r2SCAN+rVV10 gives the reaction Hf(MeCp)2Me(OMe) → C14H19HfO* + H* (by C-H scission; Hf(MeCp)2Me(OMe) = methoxo(methyl)bis(methylcyclopentadienyl)hafnium) at a full inhibitor layer of ethanol (bound by EtOH → C2H5O* + ½ H2; 6.7 per nm²), less one molecule per cell, on bare W(110) (1.48 nm² cell) (remark: the reference layer relaxed to a lower form) a reacting C-H distance at the transition state of 1.96 Å, a reacting H-W distance at the transition state of 1.92 Å and a reacting C-W distance at the transition state of 3.18 Å. HSE06 on r2SCAN geometries gives an O atom (of a hydroxyl; neighbours Ga at 1.92 Å (which has 4 O), Zn at 2.16 Å (5 O); H at 0.975 Å; 0.97 Å from the defect) at interstitial H (charge +1; as a hydroxyl; nearest metals Ga at 2.3 Å, Zn at 2.4 Å, Zn at 2.6 Å, In at 2.8 Å and In at 2.8 Å) in InGaZnO4 (amorphous) (remark: such values missed their lab check; a learned potential made the glass; includes a lasting rearrangement of the glass) a quadrupole coupling C_Q of ¹⁷O of -5.44 MHz and a field-gradient asymmetry η of 0.67. HSE06 gives a Sn_S center in wurtzite cadmium sulphide (remark: this charge state isn't settled) a distance from the Sn atom to its nearest neighbour, S (charge +4) of 2.62 Å, a displacement of the Sn atom from the lattice site (charge +4) of 1.81 Å, a distance from the Sn atom to its nearest neighbour, S (charge +2) of 2.53 Å, a displacement of the Sn atom from the lattice site (charge +2) of 2.17 Å, a distance from the Sn atom to its nearest neighbour, Cd (charge +1) of 2.91 Å and a displacement of the Sn atom from the lattice site (charge +1) of 0.04 Å. ωB97M-V//PBE0-D3(BJ) predicts that the gas-phase reaction Ti(C5Me5)F3 → Ti(C5Me5)F2 + F has a bond dissociation enthalpy at 298 K of 524.6 kJ/mol, a Gibbs energy of reaction at 298 K and 1 bar of 482 kJ/mol, a Gibbs energy of reaction at 500 K and 1 bar of 452 kJ/mol and a Gibbs energy of reaction at 700 K and 1 bar of 423 kJ/mol. LDA gives La-doped wurtzite AlN with La on 8.33% of cation sites (stress-free, one quasi-random Al44La4N48 cell, single domain) (remark: not checked against measurements) an elastic constant C11 of 328 GPa, an elastic constant C12 of 140 GPa, an elastic constant C13 of 114 GPa, an elastic constant C33 of 325 GPa and an elastic constant C44 of 92 GPa. LAK on r2SCAN geometries predicts that an In atom (bonded to 5 O; 3.20 Å from the defect) at interstitial H (charge +1; as a hydroxyl; nearest metals In at 2.6 Å, In at 2.6 Å, In at 2.9 Å, In at 3.0 Å and In at 3.2 Å) in In2O3 (amorphous) (remark: such values missed their lab check, which had only other elements; a learned potential made the glass) has a quadrupole coupling C_Q of ¹¹⁵In of 223 MHz. optB88-vdW//r2SCAN+rVV10 gives the reaction Ru(acac)2(CO)2 → Ru(acac)2(CO)* + CO* (Ru(acac)2(CO)2 = bis(acetylacetonato)dicarbonylruthenium) on bare Ru(0001) surface (1.57 nm² cell) (remark: not checked against measurements) a reaction energy (from the separated reactants to the adsorbed products, with the surface annealed) of -3.33 eV. HSE06 gives interstitial As in diamond cubic Si in Fd-3m (in its lowest form at each charge) a change in formation energy at a hydrostatic volume change of -1.5% (charge -1, Fermi level at the valence band top) of 166 meV, a change in formation energy at a hydrostatic volume change of +1.5% (charge -1, Fermi level at the valence band top) of -164 meV, a change in formation energy at -2% biaxial strain in the (001) plane in the most favourable orientation (charge -1, Fermi level at the valence band top) of 164 meV, a change in formation energy at +2% biaxial strain in the (001) plane in the most favourable orientation (charge -1, Fermi level at the valence band top) of -474 meV, a change in formation energy at -1% strain under uniaxial stress along [110] in the most favourable orientation (charge -1, Fermi level at the valence band top) of -93 meV and a change in formation energy at +1% strain under uniaxial stress along [110] in the most favourable orientation (charge -1, Fermi level at the valence band top) of -183 meV.